- clean α-Al₂O₃(0001), Cl atom (bonded to Al, and to Al of the surface) of intact adsorbed AlMe2Cl, θ = 0.73 nm⁻²: HSE06 ΔSCF on r2SCAN+rVV10 geometries (remark: not checked against measurements) core-level Cl 2p3/2 binding-energy shift (relative to Cl bonded to Al in gaseous AlMe2Cl) -0.46 eV